First-principles data

magnesium zinc sulfide MgZnS<sub>2</sub> (Pna2<sub>1</sub>, #33)
functional: r2SCAN
effective e<sub>33</sub> along the optimum direction: 0.41 C/m²
effective d<sub>33</sub> along the optimum direction: 5.9 pC/N
max. shear d coefficient: 8.5 pC/N
abs(d<sub>h</sub>): 0.1 pC/N
maximum longitudinal piezoelectric voltage coefficient: 82.0 mV m/N
maximum thickness-mode electromechanical coupling coefficient k_t²: 2.1 %

celestine (SrSO<sub>4</sub>) (Pnma, #62), CB electrons
functional: r²SCAN + SOC
thermoelectric power at 900 K and a carrier density of 1e+18 cm⁻³: -544 μV/K
thermoelectric power at 900 K and a carrier density of 1e+19 cm⁻³: -348 μV/K
thermoelectric power at 900 K and a carrier density of 1e+20 cm⁻³: -164 μV/K

AsOF3 (P1)
functional: r²SCAN+rVV10
mean on-site interatomic force constant (IFC) for As: 804 N/m
mean on-site interatomic force constant (IFC) for O: 318 N/m
mean on-site interatomic force constant (IFC) for F: 209 N/m

lutetium bismuth oxide LuBiO<sub>2</sub> (R-3m, #166), free holes
functional: r²SCAN + SOC
remark: The undoped crystal's own electrons and holes change the coefficient by 10 μV/K or more up to 10²¹ per cm³ at 300 K, up to 10²¹ at 600 K and up to 10²¹ at 900 K, and the second set's often at heavier doping and lower temperature too. Those values, of which some even have their sign reversed, hang on the overlap, and on giving electrons and holes the same relaxation time. r2SCAN can close a real gap. HSE06 gives these bands no gap
peak thermoelectric power factor per relaxation time at 300 K: 0.071 ×10¹⁰ W/(m K² s)

zirconium titanium nitride ZrTi<sub>3</sub>N (Pm-3m, #221)
functional: r2SCAN
mean on-site interatomic force constant (IFC) for Zr: 154 N/m
mean on-site interatomic force constant (IFC) for Ti: 140 N/m
mean on-site interatomic force constant (IFC) for N: 197 N/m

tin phosphide SnP (I4mm, #107)
functional: PBEsol + SOC
ρ (I ∥ a) at 300 K: 5.6 μΩ·cm
resistivity parallel to c at 300 K: 28 μΩ·cm

calcium beryllium nitride CaBe<sub>2</sub>N<sub>2</sub> (I4/mcm, #140), T/K = 300
functional: r2SCAN
κ<sub>ph</sub>: 15 W/(m K)
lattice thermal conductivity without isotope scattering: 16 W/(m K)
phonon thermal conductivity for a grain size of 100 nm: 13 W/(m K)
lattice heat diffusivity: 6.4 mm²/s
ρc_v: 2.41 MJ/(m³ K)
heat-capacity-weighted relative anharmonic linewidth (% of phonon frequency): 1.1

Sr2AuSb (Fm-3m)
functional: r²SCAN and r²SCAN+rVV10
max. polar LO freq.: 145 cm-1

Cd2OSe (Cmc21), at 300 K
functional: r2SCAN
50% quantile of the κ<sub>L</sub>-weighted phonon frequency distribution: 38 cm-1
90% quantile of the κ<sub>L</sub>-weighted phonon frequency distribution: 137 cm-1

Bi<sub>2</sub>InS<sub>4</sub>F (C2/m, #12), free holes
functional: HSE06 + SOC
thermoelectric power at 600 K and a carrier density of 1e+18 cm⁻³: 744 μV/K
thermoelectric power at 600 K and a carrier density of 1e+19 cm⁻³: 546 μV/K
thermoelectric power at 600 K and a carrier density of 1e+20 cm⁻³: 350 μV/K
thermoelectric power at 600 K and a carrier density of 1e+21 cm⁻³: 166 μV/K

InAlS3 (Cmc21), at 300 K
functional: r²SCAN+rVV10
a-axis lattice thermal conductivity of a single 100 nm grain: 3.5 W/(m K)
phonon thermal conductivity in the b direction inside one 100 nm grain: 0.54 W/(m K)
κ<sub>L</sub> ∥ c (within one 100 nm grain): 3.3 W/(m K)

PrAlO3 (Pm-3m)
functional: r2SCAN
strongest infrared line wavenumber: 433 cm-1
intensity of the strongest IR band: 2200 km/mol
infrared intensity sum: 4614 km/mol
max. polar LO freq.: 766 cm-1

intermetallic Sc<sub>4</sub>RhIr<sub>2</sub> (R-3m, #166)
functional: r2SCAN
ρ (I ∥ a) at 300 K: 24 μΩ·cm
resistivity parallel to c at 300 K: 20 μΩ·cm

N<sub>2</sub>TeSe<sub>2</sub> (C2/m, #12)
functional: HSE06
high-frequency dielectric constant: 10.9
refractive index (RI): 3.31
optical birefringence: 2.085
electronic zero-frequency reflectivity R(0): 0.287
electronic polarizability: 23.7 Å³ per formula unit

zinc beryllium sulfide ZnBe<sub>2</sub>S<sub>3</sub> (Fdd2, #43)
functional: r2SCAN
phonon free energy F<sub>ph</sub>(50 K): 62 meV per atom
phonon free energy F<sub>ph</sub>(100 K): 61 meV per atom
phonon free energy F<sub>ph</sub>(200 K): 52 meV per atom
phonon free energy F<sub>ph</sub>(298 K): 36 meV per atom
phonon free energy F<sub>ph</sub>(600 K): -51 meV per atom
phonon free energy F<sub>ph</sub>(1000 K): -223 meV per atom

PtGeSe (Pca2<sub>1</sub>, #29)
functional: r2SCAN
pressure coefficient dω/dp of the highest optical phonon: 2.8 cm-1/GPa
Grüneisen constant of the highest-frequency vibration: 1.42
minimum phonon Gruneisen parameter with a low-frequency cutoff of 50 cm-1: 0.7
bulk modulus of elasticity: 134 GPa

SiP<sub>2</sub>O<sub>7</sub> (P6<sub>3</sub>/m, #176), CB electrons
functional: HSE06 + SOC
thermoelectric power at 600 K and a carrier density of 1e+18 cm⁻³: -499 μV/K
thermoelectric power at 600 K and a carrier density of 1e+19 cm⁻³: -303 μV/K
thermoelectric power at 600 K and a carrier density of 1e+20 cm⁻³: -127 μV/K

strontium calcium bismuth oxide Sr<sub>2</sub>Ca<sub>2</sub>Bi<sub>2</sub>O (I4/mmm, #139), T/K = 300
functional: r²SCAN+rVV10
lattice contribution to the thermal conductivity parallel to a: 4.0 W/(m K)
κ<sub>L</sub>,b: 4.0 W/(m K)
lattice thermal conductivity κ<sub>l</sub> in the c direction: 1.4 W/(m K)

YbCd2 (P63/mmc)
functional: r2SCAN
highest phonon energy ħω_max: 22 meV

Hg4BeSe5 (I-4), holes
functional: HSE06 + SOC
thermoelectric power at 300 K and a carrier density of 1e+18 cm⁻³: 478 μV/K
thermoelectric power at 300 K and a carrier density of 1e+19 cm⁻³: 286 μV/K
thermoelectric power at 300 K and a carrier density of 1e+20 cm⁻³: 122 μV/K
thermoelectric power at 300 K and a carrier density of 1e+21 cm⁻³: 44 μV/K

Si<sub>3</sub>As<sub>4</sub> (P-43m, #215)
functional: r2SCAN
strongest infrared line wavenumber: 329 cm-1
intensity of the strongest IR band: 714 km/mol
infrared intensity sum: 1169 km/mol
max. polar LO freq.: 436 cm-1

double perovskite Sr<sub>2</sub>NdSbO<sub>6</sub>
functional: r2SCAN
position of the strongest Raman peak: 718 cm-1
integrated intensity of the strongest Raman line as a percentage of the total: 31
scattering efficiency of the strongest Raman line: 100 ×10⁻⁹ per cm per sr
total Raman scattering efficiency S: 320 ×10⁻⁹ per cm per sr
isotropic average of the electronic dielectric tensor: 3.78

intermetallic Y<sub>4</sub>PtGa<sub>12</sub> (Im-3m, #229)
functional: r2SCAN
phonon energy at which the cumulative resistivity at 77 K reaches 50% of its total: 13 meV

intermetallic HfZrAl<sub>4</sub> (F-43m, #216)
functional: r2SCAN
phonon energy at which the cumulative resistivity at 77 K reaches 50% of its total: 18 meV